Calculated properties

| crystal | symmetry | functional | exfoliation energy [meV/Å²] |
|---|---|---|---|
| Mg10MnBi6Te2 | P3m1, #156 | r2SCAN+rVV10 | 14.4 |